{"formula": "amorphous indium gallium oxide (In:Ga = 1:2 in atomic ratio) with interstitial hydrogen", "case": "mean over sites", "xc": "DD-PBE0 + transition-state theory with r2SCAN prefactors", "remark": "a learned potential made the glass; not checked against measurements; in r2SCAN it would probably ionise first at some sites; a larger cell would probably lower r2SCAN's barrier at most sites", "log10(k/s⁻¹) for the lowest-barrier M–H → hydroxyl conversion at 100 °C, q = -1": -3.4, "log10(k/s⁻¹) for the lowest-barrier M–H → hydroxyl conversion at 250 °C, q = -1": 1.3, "log10(k/s⁻¹) for the lowest-barrier M–H → hydroxyl conversion at 400 °C, q = -1": 4.1}